Computed values

We ran r2SCAN with HSE06's shift on amorphous Si10Te50S40 (remark: a learned potential made the glass; this method failed a lab check: Tauc gap, between like materials) and found that its computed Eg (Tauc) is 0.824 eV.
When Zr₁₇.₅La₉.₄Hf₈O₆₅.₁ glass is calculated with r2SCAN with HSE06's shift (remark: a learned potential made the glass), the computed Eg (Tauc) is 5.25 eV and the refractive index at 633 nm is 2.130.
We ran r2SCAN with HSE06's shift on germanium-tellurium-selenium glass (19 at.% Ge, 31 at.% Te and 50 at.% Se) (remark: a learned potential made the glass; this method failed a lab check: Tauc gap, between like materials) and found that its computed Eg (Tauc) is 1.09 eV.
We ran r2SCAN with HSE06's shift on Si₄₀.₅Ca₂.₆O₃.₄N₅₃.₅ glass (remark: a learned potential made the glass) and found that its computed Eg (Tauc) is 4.54 eV and its refractive index at 633 nm is 2.004.
When Si₃₆.₅Y₂.₃O₃₀.₆N₃₀.₆ glass is calculated with r2SCAN with HSE06's shift (remark: a learned potential made the glass), the computed Eg (Tauc) is 4.85 eV and the refractive index at 633 nm is 1.810.
We ran r2SCAN with HSE06's shift on germanium-antimony-selenium glass (15 at.% Ge, 35 at.% Sb and 50 at.% Se) (remark: a learned potential made the glass; this method failed a lab check: Tauc gap, between like materials) and found that its computed Eg (Tauc) is 0.884 eV.
We ran r2SCAN with HSE06's shift on Mg₁₅Si₁₂.₈B₁₁.₅Al₃.₄O₄₅.₈N₁₁.₅ glass (remark: a learned potential made the glass) and found that its computed Eg (Tauc) is 5.40 eV and its refractive index at 633 nm is 1.637.
When Ge₁₈.₅Bi₁₄.₈Ba₃.₇O₆₃ glass is calculated with r2SCAN with HSE06's shift (remark: a learned potential made the glass), the computed Eg (Tauc) is 4.00 eV and the refractive index at 633 nm is 2.001.
We ran r2SCAN with HSE06's shift on amorphous Sb35Ge8Se47Te10 (remark: a learned potential made the glass; this method failed a lab check: Tauc gap, between like materials) and found that its computed Eg (Tauc) is 1.01 eV.
When amorphous Si50Ba25Zr25 oxide is calculated with r2SCAN with HSE06's shift (remark: a learned potential made the glass), the computed Eg (Tauc) is 5.71 eV and the refractive index at 633 nm is 1.718.
When Hf₂₆.₉Al₆.₇Si₅.₉O₃₀.₃N₃₀.₃ glass is calculated with r2SCAN with HSE06's shift (remark: a learned potential made the glass), the computed Eg (Tauc) is 3.61 eV and the refractive index at 633 nm is 2.294.
We ran r2SCAN with HSE06's shift on amorphous Ti71Pb29 oxide (remark: a learned potential made the glass) and found that its computed Eg (Tauc) is 3.65 eV and its refractive index at 633 nm is 2.399.
When Si₂₀.₈B₁₂Zr₂.₅O₆₄.₇ glass is calculated with r2SCAN with HSE06's shift (remark: a learned potential made the glass), the computed Eg (Tauc) is 6.48 eV and the refractive index at 633 nm is 1.518.
When germanium-silicon-tellurium glass (18 at.% Ge, 18 at.% Si and 64 at.% Te) is calculated with r2SCAN with HSE06's shift (remark: a learned potential made the glass; this method failed a lab check: Tauc gap, between like materials), the computed Eg (Tauc) is 0.695 eV.
We ran r2SCAN with HSE06's shift on silicon-tellurium-sulfur glass (12 at.% Si, 50 at.% Te and 38 at.% S) (remark: a learned potential made the glass; this method failed a lab check: Tauc gap, between like materials) and found that its computed Eg (Tauc) is 0.812 eV.
When B₂₀.₄Si₁₈.₈O₄₅.₅N₁₅.₂ glass is calculated with r2SCAN with HSE06's shift (remark: a learned potential made the glass), the computed Eg (Tauc) is 5.04 eV and the refractive index at 633 nm is 1.595.
We ran r2SCAN with HSE06's shift on Ti₂₈.₇Si₄.₇O₆₆.₇ glass (remark: a learned potential made the glass) and found that its computed Eg (Tauc) is 3.99 eV and its refractive index at 633 nm is 2.288.
When La₃₇.₄Ba₃.₃O₅₉.₃ glass is calculated with r2SCAN with HSE06's shift (remark: a learned potential made the glass), the computed Eg (Tauc) is 4.77 eV and the refractive index at 633 nm is 2.051.
We ran r2SCAN with HSE06's shift on Hf₂₁Y₁₁.₉Nb₂.₁O₆₅ glass (remark: a learned potential made the glass) and found that its computed Eg (Tauc) is 4.76 eV and its refractive index at 633 nm is 2.073.
When amorphous Hf50Ti39La11 oxide is calculated with r2SCAN with HSE06's shift (remark: a learned potential made the glass), the computed Eg (Tauc) is 4.35 eV and the refractive index at 633 nm is 2.197.
When amorphous Si72Al22Zr6 oxynitride with 69% N is calculated with r2SCAN with HSE06's shift (remark: a learned potential made the glass), the computed Eg (Tauc) is 3.86 eV and the refractive index at 633 nm is 1.972.
We ran r2SCAN with HSE06's shift on AgGe₂Te₂Se₅ glass (remark: a learned potential made the glass; this method failed a lab check: Tauc gap, between like materials) and found that its computed Eg (Tauc) is 0.991 eV.
We ran r2SCAN with HSE06's shift on Si₂₃.₅Al₁₅.₇O₄₁.₄N₁₉.₅ glass (remark: a learned potential made the glass) and found that its computed Eg (Tauc) is 5.54 eV and its refractive index at 633 nm is 1.732.
When amorphous Hf60Lu40 oxide is calculated with r2SCAN with HSE06's shift (remark: a learned potential made the glass), the computed Eg (Tauc) is 5.50 eV and the refractive index at 633 nm is 2.049.